Simulation summary

r2SCAN predicts that CsAu₂F₇ (C2) has a calculated band gap of 2.5 eV.
r²SCAN+D4 predicts that hydrogen chloride (P2₁3) has a ρ of 1.58 g/cm3 and an energy relative to competing phases of 13 meV per atom. In the lab, HCl (solid) shows a density of 1.503 g/cm³ (78 K).
r2SCAN gives Lu₂CoGa₈ (P4/mmm) a current spin polarisation (positive for majority spin) of 0.0 %, an ωp,min over all directions of 3.52 eV, a largest principal plasma frequency of 5.87 eV, a ρλ product of 14.2 10⁻¹⁶ Ω m², a ρλ product along the best axis of 11.5 10⁻¹⁶ Ω m² and a resistivity–mean free path product along the least favorable axis of 27.6 10⁻¹⁶ Ω m².
r2SCAN predicts that TaAlB4 (P6/mmm) has a root-mean-square band velocity at EF of 8.52 10⁵ m/s.
r²SCAN+rVV10 predicts that Na₃AuPo₂ (R3̄c) has a ρ of 5.84 g/cm3, an energy relative to competing phases of 26 meV per atom and a cohesion energy of 2.70 eV per atom.
r2SCAN predicts that Na4Ga7N6 (P3m1) has a heat of formation of -0.4 eV per atom.
r²SCAN+rVV10 gives Ba3Pb6As4S15 (R3m) a static dielectric constant of 26.
r²SCAN+rVV10 predicts that RbNbOCl4 (C2) has an atomic volume of 25 Å3/atom.
r2SCAN predicts that KNa₂VO₄ (I4̄2m) (remark: without LO-TO splitting) has a top zone-centre optical mode of 832 cm-1.
r²SCAN+rVV10 gives TlLaSnTe₃ (Imm2) a heat of formation of -0.9 eV per atom.
LDA gives BaSiN₂ (Cmce) a clamped-ion dielectric permittivity ε(∞) of 5.39, a lowest zone-center optical phonon frequency of 75 cm-1, a highest zone-centre phonon wavenumber with the longitudinal-optical (LO) correction of 1083 cm-1 and a mean polar phonon frequency of 175 cm-1.
HSE06, on the structure from r²SCAN predicts that Ag₂Mo₃O₉(SeO₃) (P2₁/c) has an ε∞ (HSE06) of 4.37.